Computed values

Within a calculation of effective masses (r2SCAN on HSE06+D3's structure, without spin-orbit coupling), K2PdBr6 (Fm-3m) is found to have a greater of the two carriers' density-of-states masses in r2SCAN of 5.26 mₑ.
CsAgPdCl₆ (F4̄3m, #216) was studied in a calculation of effective masses (r2SCAN on HSE06's structure, without spin-orbit coupling), where its greater of the two carriers' density-of-states masses in r2SCAN equals 10.42 mₑ.
Within a calculation of effective masses (r2SCAN on HSE06+D3's structure, without spin-orbit coupling), PdSBr₂ (P1̄, #2) is found to have a greater of the two carriers' density-of-states masses in r2SCAN of 3.63 mₑ.